Computed values

## pristine (10-10) facet of β-phase Si3N4, surface N atom (bonded to 4 Si; 1.9 Å below the adsorbate-free surface's top heavy atom) beside intact adsorbed acetic acid, adsorbate coverage of 0.76 per nm²
PBEsol ΔSCF on r2SCAN+rVV10 geometries results
remark: its lab check passed, but had no case like this; at best metastable, as a reacted form is lower; a bond of the surface opens
binding energy Eb of the nitrogen 1s level with respect to the vacuum level of the surface without adsorbates (calibrated to one measured line): 404.39 eV
N 1s core-level shift with respect to the substrate line: 0.73 eV

## amorphous HfO2 surface at a coverage of 6.7 OH per nm², N atom (in C4H13HfN2O; bonded to 2 C and Hf) of the adsorbed product of the step O-Hf(NMe2)3* + H2O → O-Hf(NMe2)2(OH)* + HNMe2 (earlier: Hf(NMe2)4 binds at O-H and loses NMe2 as HNMe2), adsorbate coverage of 0.84 per nm²
HSE06 ΔSCF on r2SCAN+rVV10 geometries results
remark: its lab check passed, but had no case like this; one small patch, and a learned potential made the glass; the product may have lower forms
binding energy Eb of the nitrogen 1s level with respect to the vacuum level of the surface without adsorbates (calibrated to one measured line): 402.45 eV